Calculated properties

β1-potassium hexafluorouranate(IV), (10$\bar{1}$0) slab, film 11.3 angstroms in thickness by HSE06 (remark: doubtful: it includes the strain energy of another functional's geometry) -> surface energy 0.29 J/m2
tetragonal Ni$_{3}$Cu (space group P4/mmm), (110) slab, film 7.0 angstroms in thickness by HSE06 (remark: doubtful: it includes the strain energy of another functional's geometry) -> surface energy 0.97 J/m2
orthorhombic PuAl$_{4}$ (space group Imma), (100) slab, film 8.8 angstroms in thickness by PBEsol (remark: not the ground state) -> surface energy 1.36 J/m2
hexagonal SrRuGe$_{3}$ (space group P6$_{3}$/mmc), (11$\bar{2}$0) slab, film 6.1 angstroms in thickness by HSE12 (remark: doubtful: it includes the strain energy of another functional's geometry) -> surface energy 0.78 J/m2
InAl2As3 (space group Cc), (010) surface, 6.2 Å film by SOGGA (remark: doubtful: it includes the strain energy of another functional's geometry) -> surface energy 0.75 J/m2
AgZnAsO4 (space group I-4), (100) surface, 7.5 Å film by r2SCAN -> surface energy 0.75 J/m2
Ag5Al (space group Cmmm), (010) surface, 12.1 Å film by SOGGA -> surface energy 1.22 J/m2
tetragonal Ca$_{4}$Mg (space group P$\bar{4}$2$_{1}$c), (110) slab, film 9.9 angstroms in thickness by vdW-DF2 (remark: doubtful: it includes the strain energy of another functional's geometry) -> surface energy 0.42 J/m2